DFT results

compound & space group & system & functional & remark & result \\
\hline
ordered In$_{0.5}$Ga$_{0.5}$As$_{0.5}$Sb$_{0.5}$ & P222$_1$, #17 & (110) surface plane, slab thickness = 13.0 Å & PET-MAD-S 1.6 (machine-learned potential) & - & surface energy 0.49 J/m2 \\
cubic Laves phase TiCo$_2$ & - & In-on-Ti substitution (In$_\text{Ti}$), substitution level 1/8 & LDA+SOC & doubtful: it includes the strain energy of another functional's geometry & substitution energy 1.05 eV \\
Ir3 Nb1 & Pm-3m, #221 & Sn-on-Ir substitution (Sn$_\text{Ir}$), substitution level 1/24 & r2SCAN meta-GGA & - & substitution energy 1.56 eV \\
Hg2SeTe & Pmn21 & (100) surface, 13.4 Å film & HSE12s & - & ionization energy 5.54 eV \\
Al1 Au1 C2 V4 & P-6m2, #187 & (11-20) surface plane, slab thickness = 7.2 Å & r2SCAN meta-GGA & - & work function 4.04 eV \\
Ba1 Bi3 & Pm-3m, #221 & Si-on-Bi substitution (Si$_\text{Bi}$), substitution level 1/24 & HSE06 hybrid DFT & doubtful: it includes the strain energy of another functional's geometry & substitution energy 1.63 eV \\
I4 Li2 Mg1 & Cmmm, #65 & neutral I on the Mg site (I$_\text{Mg}$), 42-site supercell & r2SCAN meta-GGA & doubtful & largest spin moment on one atom 1.160 μB \\
orthorhombic MnAl$_6$ & - & - & PBEsol+DMFT & - & largest lasting moment of a d shell in the paramagnet 0.245 μB; largest instantaneous moment of a d shell 1.890 μB \\